DFT results

MEAM (force field) gives Cu$_2$Pt$_3$ (space group No. 166) a shear modulus (VRH average) of 55.36 GPa, a Young's modulus (Voigt–Reuss–Hill average) of 152.7 GPa, an elastic constant C$_{11}$ of 339.6 GPa, an elastic constant C$_{12}$ of 193.0 GPa, an elastic constant C$_{13}$ of 161.4 GPa and an elastic constant C$_{33}$ of 234.7 GPa. vdW-DF-C09 predicts that neutral Te on the Ir site in Ir$_2$La$_7$Te$_2$ (space group No. 44) (33-atom cell) has an electronic density of states near the Fermi level (within about 0.4 eV) of 1.039 states/eV per atom. HSE06 gives the (100) InCo$_2$Nb$_2$ surface (space group No. 127) (10.5 Å film) (remark: doubtful: it includes the strain energy of another functional's geometry) an E$_{surf}$ of 2.3 J/m2. HSE06 predicts that the (10$\bar{1}$0) Bi$_2$InPd$_6$ surface (space group No. 189) (13.0 Å film) has a computed E$_g$ of 0.0 eV. HSE06 predicts that the (110) Sr$_2$OTe surface (space group No. 63) (12.2 Å film) has an electron affinity of 2.3 eV. mBEEF gives the (100) SnAg$_2$BaS$_2$Se$_2$ surface (space group No. 5) (4.1 Å film) an ionization potential (IP) of 5.9 eV. HSE06 gives a neutral Ag vacancy in AgPdPtMg (space group No. 47) (32-atom cell) an electronic density of states near the Fermi level (within about 0.4 eV) of 0.287 states/eV per atom. r2SCAN+rVV10 predicts that Sn substituting for Mg in AlB2-type MgB2 (space group P6/mmm) (1 in 24) has an electronic density of states near the Fermi level (within about 0.4 eV) of 0.208 states/eV per atom. PBEsol+DMFT gives a Cr substitutional on Ru in FeSi-type ruthenium monosilicide (space group No. 198) (1 in 16) a maximum PM-phase persistent d-shell moment of 2.033 μB and a max. instantaneous d moment of 2.636 μB. PBEsol gives a neutral Al vacancy (site 3 of 4) in Al$_8$Cu$_4$Zr (space group No. 71) (26-atom cell) an electronic density of states near the Fermi level (within about 0.4 eV) of 0.290 states/eV per atom. SCAN+rVV10 predicts that a neutral S-on-Mo antisite in a sheet of WMoS4 (24-atom cell, from the pure elements) has an energy of formation of 6.4 eV. MS-B86bl predicts that a neutral Al interstitial in Al8PAs5Sb2 (space group Pm) (48-atom cell) (remark: doubtful) has a net μ$_{spin}$ per cell of 0.244 μB and a maximum site-projected spin moment of 0.008 μB. r2SCAN+SOC gives the (111) RhCa$_8$ surface (space group No. 225) (12.7 Å film) an electron work function of 2.8 eV. r2SCAN+SOC predicts that Al$_3$PtHf$_3$Ge$_2$ (space group No. 189) has an electronic density of states near the Fermi level (within about 0.2 eV) of 0.553 states/eV per atom. HSE06 gives a (100)-oriented film of SnRu$_2$Mg$_2$ (about 10 Å thick (on the ordered crystal's own axes), with Ag for the outermost Mg) a spin polarization near E$_F$ of -13.32 % and a maximum site-projected spin moment of 1.780 μB. LDA gives neutral Al on the Na site in AlNaSi (space group No. 129) (24-atom cell) an electronic density of states near the Fermi level (within about 0.4 eV) of 0.213 states/eV per atom. r2SCAN predicts that LaTi15Ni8 (space group Imm2) has a cell length a of 8.015 angstrom, a lattice parameter b of 8.046 angstrom and a cell length c of 11.37 angstrom. HSE06 gives the (010) Pd$_5$Pt surface (space group No. 12) (12.4 Å film) (remark: doubtful: it includes the strain energy of another functional's geometry) an E$_{surf}$ of 1.6 J/m2. r2SCAN predicts that GaCoRuMn (space group No. 216) has a cell length a of 5.841 angstrom. PBEsol gives the (110) AuPd$_4$W surface (space group No. 47) (4.5 Å film) an E$_{surf}$ of 1.7 J/m2. PBEsol gives the (110) AlMo$_2$Ti surface (space group No. 216) (8.8 Å film) an electronic density of states near the Fermi level (within about 0.2 eV) of 0.747 states/eV per atom. HSE06 predicts that the (11$\bar{2}$0) AlNb$_4$GeC$_2$ surface (space group No. 187) (7.9 Å film) has a computed E$_g$ of 0.0 eV. r2SCAN gives the (100) surface of GaB2P3 (space group Imm2) (5.1 Å film) an E$_{surf}$ of 1.3 J/m2. PBEsol predicts that SnRh$_3$ (space group No. 139) has a volume per atom of 15 Å3/atom.